First-principles data

- CdZnSe₂ (Pmn2₁, no. 31): PBEsol ΘD (elastic) 220.3 K
- Ni3PdPt4Bi8 (P-3m1): PET-OMat-S (machine-learned potential) ΘD (elastic) 176.4 K
- NbWPd₂Si₂ (P2₁/m, no. 11): PBEsol ΘD (elastic) 390.1 K
- La₃Ni₂Ge₂ (Immm, no. 71): PBEsol ΘD (elastic) 201.2 K
- Ag₂SbTe₂Se (Cmc2₁, no. 36): r2SCAN ΘD (elastic) 84.37 K
- YZnAsO (R3̄m, no. 166): PBEsol ΘD (elastic) 384.1 K
- In₃Al₄P₂As₅ (Cm, no. 8): HSE06 ΘD (elastic) 344.2 K
- Fe₃Co₂Si₃ (Cmmm, no. 65): PBEsol ΘD (elastic) 557.8 K